First-principles data

ferroelectric LiTaO3 (R3c), Br on O's site by r2SCAN -> r$_{min}$(Br–O), charge state q = +5 1.92 angstrom, off-center distance of the Br dopant, charge state +5 1.75 angstrom, r$_{min}$(Br–O), charge state q = +3 1.83 angstrom, off-center distance of the Br dopant, charge state +3 0.77 angstrom, r$_{min}$(Br–Li), charge state q = +1 2.27 angstrom, off-center distance of the Br dopant, charge state +1 0.43 angstrom